Calculated properties

Formula & Space group & System & Functional & Remark & Result \\
\hline
rhombohedral CoTeS2 & R-3m, no. 166 & - & r2SCAN+rVV10 & - & D(E) averaged from about 0.4 eV below to about 0.4 eV above EF 0.392 states/eV per atom \\
RuCoGaGe & F-43m & Si substituting for Ga, 1 in 8 & r2SCAN+rVV10 & - & D(E) averaged from about 0.4 eV below to about 0.4 eV above EF 0.528 states/eV per atom \\
hexagonal Ti2NAs & P63/mmc, no. 194 & - & r2SCAN meta-GGA & - & D(E) averaged from about 0.4 eV below to about 0.4 eV above EF 0.355 states/eV per atom \\
hexagonal GeSi2C2Sn & P63mc, no. 186 & neutral vacant germanium site (Va_{Ge}), 36-atom cell & r2SCAN+SOC & - & D(E) averaged from about 0.4 eV below to about 0.4 eV above EF 0.119 states/eV per atom \\
monoclinic In6Ag6Ba & C2/m, no. 12 & neutral antisite barium on the indium sublattice (Ba_{In}) (site 3 of 3), 26-atom cell & r2SCAN+SOC & - & D(E) averaged from about 0.4 eV below to about 0.4 eV above EF 0.336 states/eV per atom \\
tetragonal yttrium tetraboride (YB4) & P4/mbm, no. 127 & silver dopant on an yttrium site (Ag_{Y}), 1 in 8 & BEEF-vdW & - & D(E) averaged from about 0.4 eV below to about 0.4 eV above EF 0.137 states/eV per atom \\
triclinic Zn10Cu2Sc & P-1, no. 2 & - & r2SCAN+D3(BJ) & - & D(E) averaged from about 0.4 eV below to about 0.4 eV above EF 0.333 states/eV per atom \\
cubic BiInRh & F-43m, no. 216 & iridium dopant on a rhodium site (Ir_{Rh}), 1 in 8 & MS-PBEl & - & D(E) averaged from about 0.4 eV below to about 0.4 eV above EF 0.440 states/eV per atom \\
Ta4NiP & P4/mcc & - & DFT-LDA & - & D(E) averaged from about 0.4 eV below to about 0.4 eV above EF 0.738 states/eV per atom \\
A15 AuTa3 & Pm-3n, no. 223 & niobium dopant on a tantalum site (Nb_{Ta}), 1 in 24 & optB88-vdW & doubtful: the average over energy may be far from the value at the Fermi level itself, and can even change the other way & D(E) averaged from about 0.4 eV below to about 0.4 eV above EF 1.119 states/eV per atom \\
tetragonal CuCoFe2N & P4/mmm, no. 123 & - & DFT (PBEsol) & - & D(E) averaged from about 0.4 eV below to about 0.4 eV above EF 0.981 states/eV per atom; spin polarisation in the vicinity of the Fermi level -24.03 %; largest single-site spin moment (m_max) 1.730 μB \\
monoclinic Zn4Pt4La3 & C2/m, no. 12 & gallium dopant on a zinc site (Ga_{Zn}), 1 in 12 & DFT (PBEsol) & - & D(E) averaged from about 0.4 eV below to about 0.4 eV above EF 0.525 states/eV per atom \\